CsCuPdS$_{5}$ [P2$_{1}$/m, #11] was studied in r2SCAN+rVV10, where its effective hole mass m$_{h}$* along the direction of smallest mass equals 0.64 m_e, its largest principal effective mass of holes equals 6.58 m_e, its density of states effective mass of holes m$_{dh}$ equals 2.75 m_e, its VB1–VB2 splitting at the VBM equals 0.14 eV, its closest approach in energy of the top valence band to the next lower band around the VBM equals 0.00 eV and its abs(E$_{v}$↑ − E$_{v}$↓) equals 0.00 eV. Within r2SCAN+rVV10, BiPS$_{4}$ [Ibca, #73] is found to have an effective hole mass m$_{h}$* along the direction of smallest mass of 1.33 m_e, a largest principal effective mass of holes of 5.78 m_e, an abs(E$_{v}$↑ − E$_{v}$↓) of 0.00 eV and a VB1–VB2 splitting at the VBM of 0.06 eV.